Computed values

HSE06 gives substitutional rhenium on the indium site in InAl3As4 (P-43m, no. 215) (alloy with an ordered atomic arrangement) a distance from the Re atom to its nearest neighbour, As (charge +2) of 2.41 Å, a displacement of the Re atom from the lattice site (charge +2) of 0.03 Å, a distance from the Re atom to its nearest neighbour, As (charge +1) of 2.42 Å, a displacement of the Re atom from the lattice site (charge +1) of 0.02 Å, a distance from the Re atom to its nearest neighbour, As (charge 0) of 2.41 Å and a displacement of the Re atom from the lattice site (charge 0) of 0.02 Å.